With HSE06, we obtain for C2 Ta1 V1 (space group #59) a D(E) averaged from about 0.2 eV below to about 0.2 eV above EF of 0.349 states/eV per atom.

Calculations on TaPt2Cu (space group Pmmm) with SCAN yield a D(E) averaged from about 0.2 eV below to about 0.2 eV above EF of 0.419 states/eV per atom and a ⟨vF⟩ of 6.531 10⁵ m/s.